Simulation summary

Task: estimate the r2SCAN result for Co1 Si4 Ta11 [P-1, #2].
Answer: shear modulus μ 92 GPa and E 240 GPa